Calculated properties

Formula, Method, min. d(Bi-C) (central atom–ligand) [Å], Maximum Bi-C distance between the central atom and its ligands [Å], Central-atom-to-ligand Bi-N distance [Å], Central Bi atomic charge from intrinsic atomic orbitals [e], Bader partial charge on the Bi centre [e]
gaseous BiMe2(NiPr2), PBE0-D3(BJ), 2.245, 2.256, 2.138, 0.85, 1.15